When an Al atom (bonded to 4 O at 1.77 to 1.88 Å; 2.6 Å from the defect's centre; 2.5 Å into the amorphous Al2O3 from the electrode's outer plane) at H on O's site (1.0 Å outside the electrode's outer plane) in a stack of Mo(110)/a-Al2O3/Mo(110) stack with 6.2 extra O atoms per nm² is calculated with PBEsol ΔSCF on r2SCAN geometries (remark: atoms' shifts narrowly missed their lab check; one small model of the interface; the stack has a lower, rebuilt form; the oxide's binding energies are probably too high), the core-level Al 2p binding energy (from the Fermi level, calibrated to one measured line) is 74.48 eV.
When a defect pair of P on the In site and a C substitutional on P in InP (in its lowest form at each charge) is calculated with hybrid DFT (HSE06), the lowest principal value of the elastic dipole (positive if it expands the crystal) (charge -1, Fermi level at the valence band top) is -12.5 eV, the middle principal value of the elastic dipole (positive if it expands the crystal) (charge -1, Fermi level at the valence band top) is -11.6 eV and the highest principal value of the elastic dipole (positive if it expands the crystal) (charge -1, Fermi level at the valence band top) is -11.6 eV.
When a Cl substitutional on N in AlN (net spin 1 μB at charge +1 and 0 μB at charge 0, in a metastable form at charge 0) is calculated with DFT (r2SCAN), the mass-weighted displacement ΔQ between the charge states (+1/0) is 1.44 amu^½ Å and the largest displacement of an atom between the charge states (+1/0) is 0.13 Å.
We ran DFT (r2SCAN) on Te on As's site at the perfect screw dislocation in GaAs (F-43m) (Burgers vector 1/2⟨110⟩, line along ⟨110⟩, core structure: glide set, reconstructed with a double period, one defect per 16.0 Å of line) (remark: this method missed its lab check in Si) and found that its binding energy to the dislocation (positive if they attract, charge +1) is 0.35 eV.